DFT results

Task: estimate the GGA-PBEsol result for C at the Σ5 (210)[001] symmetric tilt grain boundary in fcc Au (one solute atom per 0.76 nm²) (remark: the same calculation in r2SCAN missed its lab check).
Answer: minimum segregation energy over all sites, relative to an interstitial site in bulk Au (negative if bound) -0.82 eV